DFT results

With RPBE//rev-vdW-DF2, we obtain for the surface reaction HCOOH(ads) → HCOO(ads) + H(ads) on Ru(0001) precovered with 1.9 ethylcyclopentadienyl groups per nm² (1.59 nm² surface supercell) an activation barrier from the adsorbed reactant of 0.22 eV and a reverse activation barrier from the separately adsorbed products of 1.20 eV.

Calculations on the reaction H2O* → OH* + H* on Mo(110) precovered with 2.7 CH2CHCH2 per nm² (1.12 nm² cell) with optB88-vdW//rev-vdW-DF2 (remark: the same calculation in rev-vdW-DF2 missed its lab check on clean surfaces' barriers) yield an activation barrier from the adsorbed reactant of 0.34 eV, a reverse activation barrier from the separately adsorbed products of 1.76 eV and an energy of the transition state less that on the clean surface, both relative to the gas of 0.08 eV.

With RPBE//rev-vdW-DF2, we obtain for the dissociation of adsorbed SiHCH3 into adsorbed CH3 and SiH on the Si-terminated (112) surface of tetragonal MoSi2 an activation barrier from the adsorbed reactant of 1.08 eV.

With RPBE//rev-vdW-DF2, we obtain for CF2* → CF* + F* on Rh(211) an activation barrier from the adsorbed reactant of 0.87 eV.

Calculations on AlHCl2* → AlHCl* + Cl* on Ir(111) with rev-vdW-DF2 (remark: this method missed its lab check; a bond is so stretched that an adsorbate may be little more than its pieces) yield an activation barrier from the adsorbed reactant of 0.35 eV.

Calculations on the reaction CCC* → C2* + C* on Si-terminated TaSi2(10-12) with rev-vdW-DF2 (remark: this method missed its lab check; the surface itself rearranges) yield an activation barrier from the adsorbed reactant of 1.90 eV.

Calculations on the surface reaction CH3C(CH2)NC(CH3)NC(CH2)CH2* → CH2C(CH2)NC(CH3)NC(CH2)CH2* + H* on the Ni-terminated δ-Ni2Si(100) surface (axes b < a < c) with rev-vdW-DF2 (remark: this method missed its lab check) yield an activation barrier from the adsorbed reactant of 0.72 eV.

With optB88-vdW//rev-vdW-DF2, we obtain for the bond-breaking step that turns adsorbed CH4 into adsorbed CH3 plus hydrogen adatom on Co/Si-terminated CoSi(100) (remark: the same calculation in rev-vdW-DF2 missed its lab check) an activation barrier from the adsorbed reactant of 0.75 eV and an energy of the transition state relative to the gas-phase reactant of 0.51 eV.